| crystal | space group | system | method | remark | outward displacement from the ideal bulk position [Å] | lateral atomic relaxation from the bulk-truncated position [Å] | Bader charge [e] | shortest N-Al interatomic distance [Å] | local magnetic moment [Bohr magnetons] |
|---|---|---|---|---|---|---|---|---|---|
| AlN (aluminum nitride) | P63mc | (0001)-oriented surface, 19.9 Å wurtzite slab, 1×1 in-plane cell, relaxed, cut plane between layers 1.90 Å apart, Al/N-terminated, on the Al termination, the N lying 0.58 Å below the outermost atom | r²SCAN | may depend on the slab's thickness | 0.00 | 0.00 | -2.51 | 1.885 | 0.11 |